Calculated properties

Crystal, Space group, System, Method, Remark, Magnetic moment per atom [μ_B/atom]
AgCu2F4, #111, at 1 GPa, PBEsol+D3(BJ), -, 0.1
Hf2Ir2Co2InZn, P-4m2, -, DFT (PBEsol), -, 0.1
RuPtNi2Ge2, #99, -, DFT (PBEsol), -, 0.0
RuTi2O6, #149, -, DFT (r2SCAN), -, 0.2
GdInS2, #166, -, MS-B86bl, -, 1.8
Co4Ni, #71, biaxially strained by +2% in the (100) plane, vdW-DF-cx, -, 1.4
ScFe3B2, #191, -, DFT (PBEsol), -, 0.5
CoNi5O8, F-43m, +1% biaxial strain in the (111) plane, DFT (PBEsol), doubtful, 0.1
Mn5ZnGa4, #123, biaxially strained by +1.6% in the (001) plane, DFT (PBEsol), -, 1.2
VMnAl2, P4/mmm, -3% biaxial strain in the (001) plane, DFT (PBEsol), -, 0.7
YCo3Ni2, P6/mmm, spins parallel, SOGGA, -, 0.8
Nb3Mn5Co3Zn, P3m1, +1.5% uniaxial strain along [0001], DFT (PBEsol), -, 0.1
Co4Ni2Pd3, #71, lattice parameters set to Ir4Ni2Pd3 values, DFT (r2SCAN), -, 1.2
Ag5CoSn2, #160, -, MS-PBEl, -, 0.2
iron(III) iodide (FeI3), #12, -, r²SCAN+rVV10, -, 1.2
Ir2VAl, #225, -, MVS, -, 0.5
TiCo5, #8, biaxially strained by +1.5% in the (010) plane, DFT (r2SCAN), doubtful: a reported test of magnetic order or of stability may not show what is said of it, 1.1
Fe5CoRh2, #123, -, vdW-DF2, -, 2.2
Sm2CrMoO8, #119, +3% uniaxial deformation along [001], HISS, -, 1.0
NpFe2Si2, #139, biaxially strained by +4.5% in the (001) plane, DFT (PBEsol), -, 0.6
iron distannide (FeSn2), #140, -, DFT (r2SCAN), -, 0.6
CuMoF6, #143, -, N12, doubtful, 0.0
IrCo8, #139, -, hybrid DFT (HSE06), doubtful: the cell isn't fully relaxed, 1.9
lead iron tantalate (Pb2FeTaO6), #25, -1% uniaxial deformation along [001], DFT (PBEsol), not the ground state, 0.4